rhombohedral GeSbSe3 [R-3, #148] by PET-OMat-S+D3(BJ) (machine-learned potential) -> shear modulus (Hill average) 15.72 GPa, Young's modulus (Hill average) 40.18 GPa, elastic constant C11 69.85 GPa, elastic constant C12 22.82 GPa, elastic constant C13 16.31 GPa, elastic constant C33 36.55 GPa
MgZr2N [R3m] by r²SCAN+rVV10 -> density of states within about 0.2 eV of the Fermi level 0.575 states/eV per atom, mean Fermi velocity 3.603 10⁵ m/s
La3B4 [Immm], neutral B vacancy (site 1 of 2), 35-atom cell, B-rich by HSE06 hybrid DFT (remark: doubtful: it includes the strain energy of another functional's geometry) -> formation energy 1.95 eV
tetragonal CaMg5La2 [I4/mmm, #139], (1 0 0) slab, t_film = 12.4 Å by HSE12 -> work function 3.05 eV
AgAlGeSe4 [I-4], Br substituting for Se, 1 in 20 by r2SCAN meta-GGA (remark: doubtful) -> computed widest gap near the Fermi level 0.640 eV; vs measured: undoped AgAlGeSe4 (phase not stated): optical gap = 2.02 eV (298 K)
orthorhombic CsSnF3 [Pnma, #62] by GGA-PBEsol -> Poisson's ratio (Hill average) 0.283, longitudinal speed of sound in a polycrystal 2.325 km/s, transverse speed of sound in a polycrystal 1.280 km/s, elastic Debye temperature 151.6 K
cubic Hf3VN4 [Pm-3m, #221] by RPA@PBEsol (remark: not the ground state; doubtful: it includes the strain energy of another functional's geometry) -> formation energy -1.55 eV per atom
Zr3RhN [Cmcm] by r²SCAN+SOC (remark: doubtful: it includes the strain energy of another functional's geometry) -> formation energy -1.20 eV per atom
tetragonal Pd9NiSn2 [P4/mmm, #123], Sn-site Pb, 1-in-4 replacement by WC (remark: doubtful) -> largest spin moment on one atom 0.701 μB
orthorhombic K2TeI2Br2 [Fmmm, #69] by PBEsol+D3 -> computed band gap 0.96 eV
Zr2Sn [P4/nmm], (100) surface, 4.1 Å film by HSE06 hybrid DFT -> computed band gap 0.00 eV
orthorhombic MgGa [Cmcm, #63], (1 0 0) slab, t_film = 9.8 Å by PET-MAD-S 1.6 (machine-learned potential) -> surface energy 0.87 J/m²
Sr4Sn2Sb3P [Cm] by HSE06 hybrid DFT -> mean distance from Sb to its nearest neighbour 2.868 Å, mean distance from P to its nearest neighbour 2.697 Å
rhombohedral CaSnGeP2 [R3m, #160] by HSE03 -> computed band gap 0.23 eV
TiAl5 [Cmmm] by r2SCAN meta-GGA -> density of states within about 0.4 eV of the Fermi level 0.565 states/eV per atom
monoclinic ordered Cd0.5Hg0.5Te [P2_1/c, #14], 2D sheet, 2-layer-thick film by rVV10 -> electron affinity 4.64 eV